| compound | space group | system | theory | remark | result | measured |
|---|---|---|---|---|---|---|
| Cd4Hg3Te7 | C2 | S(Te) center (site 5 of 7), 1 of 14 replaced | PBEsol | - | substitution energy -0.33 eV | - |
| GaTeSiAs | P3m1 | atomically thin sheet, 2-layer | r2SCAN+D3(BJ) | doubtful | theoretical smallest direct gap 1.055 eV | - |
| PtPdIn(010) slab | C2/m | film 4.1 angstroms in thickness | PBEsol | - | work function 4.70 eV | - |
| Sb2S3 | P21/c | sheet, 2 layers | HSE06+D3 | - | cleavage energy 0.25 J/m² | - |
| ZrSnS3Se | C2/m | In(Sn) center (next to 4 S and 2 Se), 1 of 4 replaced | r2SCAN | - | substitution energy 0.30 eV | - |
| Cr8Sn | I4/mmm | - | PET-OMat-S (machine-learned potential) | - | elastic constant C44 99.99 GPa; highest zone-centre vibration of the computed cell 360.0 cm⁻¹; Poisson's ratio (Hill average) 0.209; longitudinal speed of sound in a polycrystal 5.753 km/s; transverse speed of sound in a polycrystal 3.490 km/s; elastic Debye temperature 492.9 K | - |
| ordered Zr0.5Ti0.5Ag4 | C2/m | - | r2SCAN | - | transverse speed of sound in a polycrystal 1.891 km/s; elastic Debye temperature 243.8 K | - |
| Ta2NbWSi8 | P2/m | V(Ta)[0] center (site 1 of 2), 24-site supercell | HSE06 | - | density of states within about 0.4 eV of the Fermi level 0.256 states/eV per atom | - |
| SrSbS2I(110) slab | P2_1/m | film 8.4 angstroms in thickness | SOGGA | doubtful: it includes the strain energy of another functional's geometry | surface energy 0.18 J/m² | - |
| LaCuO3 | Pbcm | - | r2SCAN | - | formation energy -2.24 eV per atom | - |
| Fe5Si3 | P6_3/mcm | - | HISS | - | density of states within about 0.4 eV of the Fermi level 0.205 states/eV per atom; spin polarisation near the Fermi level -10.35 %; largest spin moment on one atom 2.711 μB | ordered moment 1.05 μB (Mn5Si3 type, for Fe, one of two inequivalent Fe sites) |
| In4P3As | P3m1 | (11-20) surface, 8.4 Å film | r2SCAN | - | theoretical band gap 1.73 eV | - |
| ordered Hf0.25Ti1.75N | Imm2 | - | PBEsol | - | density of states within about 0.4 eV of the Fermi level 0.498 states/eV per atom | - |
| K2NaInBr4 | P2/m | Mg substituting for Na, 1 in 4 | r2SCAN | - | net spin moment of the cell 1 μB; largest spin moment on one atom 0.079 μB | - |
| Ti2NbSi6 | C222 | As(Si) center (14-fold site), 1 of 24 replaced | HSE06 | - | substitution energy -0.23 eV | - |
| Li4UO5(110) slab | I4/m | film 14.2 angstroms in thickness | sX-LDA | - | theoretical smallest direct gap 3.724 eV | - |
| Ti4Ni2O | Fd-3m | Mn substituting for Ti (16-fold site), 1 in 16 | r2SCAN | - | density of states within about 0.4 eV of the Fermi level 0.753 states/eV per atom; spin polarisation near the Fermi level 13.33 %; net spin moment of the cell 12.8 μB; largest spin moment on one atom 3.819 μB | - |
| MgCd2SSe2 | Immm | - | PBEsol | - | bulk modulus 74 GPa | - |
| MgAg3Ga3(11-20) slab | R-3m | film 8.3 angstroms in thickness | HSE06 | doubtful | density of states within about 0.2 eV of the Fermi level 0.273 states/eV per atom | - |
| Ta8Rh(100) slab | I4/mmm | film 9.7 angstroms in thickness | HSE06 | doubtful: it includes the strain energy of another functional's geometry | surface energy 3.24 J/m² | - |
| CsKMg2Sb2 | P4mm | - | BEEF-vdW | - | theoretical band gap 1.01 eV | - |
| CaSc2Pt3(101) slab | P4/mmm | film 12.4 angstroms in thickness | HSE06 | doubtful | density of states within about 0.2 eV of the Fermi level 0.491 states/eV per atom | - |
| Ho2CN2O2 | P-3m1 | Lu(Ho) center, 1 of 8 replaced | PBEsol | - | net spin moment of the cell 28 μB; largest spin moment on one atom 3.853 μB | - |
| ordered ReO3-type FeZrF6 | - | O(F) center, doped with 4.17% oxygen | r2SCAN | - | density of states within about 0.4 eV of the Fermi level 0.171 states/eV per atom; spin polarisation near the Fermi level -100 %; net spin moment of the cell 17 μB; largest spin moment on one atom 3.812 μB | - |